unsupported (101) nanosheet comprising 5 cationic layers of t-ZrO2 (P42/nmc), indexed on a 3.6 × 3.6 × 5.2 Å cell, with 1 HCl taken up on each face per 45 Å² cell by r2SCAN+rVV10 (remark: not checked against measurements; sensitive to the arrangement of H) => magnitude of the difference between its faces' vacuum levels 0.01 eV, change in ionisation energy from the bare film (from the bulk band edge, mean of both faces) 0.56 eV
freestanding (100)-oriented film of rocksalt MgO (Fm-3m, 8 cation layers thick), 2×2 cell, with 4 H2O taken up on each face per 35 Å² cell by LDA on r2SCAN+rVV10 geometries (remark: not checked against measurements; sensitive to the arrangement of H) => magnitude of the difference between its faces' vacuum levels 0.00 eV
M-phase (P21/c) HfO2 (011) film with 8 layers of metal ions and vacuum on both sides, with 3 H2O taken up on each face per 37 Å² cell by LDA on r2SCAN+rVV10 geometries (remark: not checked against measurements; sensitive to the arrangement of H) => magnitude of the difference between its faces' vacuum levels 0.01 eV
a free-standing (11-20) film of 6 cation layers cut from α (corundum, R-3c) Ga2O3, indexed on a 5.0 × 5.0 × 13.4 Å cell, with 2 H2O taken up on each face per 39 Å² cell by r2SCAN on r2SCAN+rVV10 geometries (remark: not checked against measurements; sensitive to the arrangement of H) => magnitude of the difference between its faces' vacuum levels 0.00 eV
isolated TiO2(101) slab of 4 cation layers cleaved from bulk anatase (I41/amd), 2×1 cell, with 4 H2O taken up on each face per 39 Å² cell by LDA on r2SCAN+rVV10 geometries (remark: not checked against measurements; some molecules are loosely bound and turn easily; sensitive to the arrangement of H) => magnitude of the difference between its faces' vacuum levels 0.00 eV
M-phase (P21/c) Hf0.5Zr0.5O2 (-111) film with 5 layers of metal ions and vacuum on both sides, Hf and Zr in alternate planes, with 4 × (O replaced by NH) on each face per 44 Å² cell by r2SCAN on r2SCAN+rVV10 geometries (remark: not checked against measurements; sensitive to the arrangement of H) => magnitude of the difference between its faces' vacuum levels 0.43 eV
6-cation-layer α-Al2O3(11-20) slab (corundum, R-3c) in vacuum, indexed on a 4.8 × 4.8 × 13.0 Å cell, with 2 HF taken up on each face per 36 Å² cell by r2SCAN+rVV10 (remark: not checked against measurements; sensitive to the arrangement of H) => magnitude of the difference between its faces' vacuum levels 0.00 eV, change in ionisation energy from the bare film (from the bulk band edge, mean of both faces) -0.76 eV
free-standing wurtzite (P6_3mc) ZnO(10-10) slab with 6 cation layers, 2×1 cell, with 1 NH3 taken up on each face per 34 Å² cell by r2SCAN on r2SCAN+rVV10 geometries (remark: not checked against measurements; sensitive to the arrangement of H) => magnitude of the difference between its faces' vacuum levels 0.03 eV